Calculated properties

Al6MgGeN8 in P21; HSEsol; bandgap calculated with spin–orbit coupling (SOC) 4.93 eV; density ρ 3.65 g/cm³; signed distance to the hull of all other phases (positive above) 13 meV atom⁻¹